Calculated properties

formula; symmetry; expt.; method; result
La4Pb2C (lanthanum lead carbide); I4/mmm, #139; -; r2SCAN meta-GGA; "elongation of the equilibrium shape 1; flatness of the equilibrium shape 1.722; share of the equilibrium shape on its main form of face 45 %; mean surface energy of the equilibrium shape 0.62 J/m²; formation energy of a 5 nm particle -0.470 eV per atom; sphericity of the equilibrium shape 0.86"
Nb2Cr2C3; Cmcm; -; r2SCAN meta-GGA; bulk modulus 217 GPa
intermetallic UFeGa; Amm2, #38; -; r2SCAN meta-GGA; "shear modulus 46 GPa; Young's modulus 119 GPa"
GdSbTe3; R3m, #160; -; r²SCAN+rVV10; exfoliation energy 23.2 meV/Å²
Be15Ge16SbP32; P-4, #81; -; r2SCAN meta-GGA; formation energy -0.27 eV per atom
tristrontium aluminate; P2_1, #4; Sr3Al2O6 (Pa-3): band gap 6.3 eV; HSE06 hybrid DFT; theoretical least direct gap 4.67 eV
aluminum tetraoxycarbide; Cmc2_1, #36; -; r²SCAN+rVV10; "shear modulus 72 GPa; Young's modulus 185 GPa"
CdGe15Si16S48; P1, #1; -; HSE06 hybrid DFT; theoretical band gap with spin-orbit coupling 2.90 eV